Compound	Space group	Theory	V_zz(F) [×10²¹ V/m²]	EFG asymmetry (F)
Ag3WO3F3	R3	DFT-r2SCAN	7.30	0.44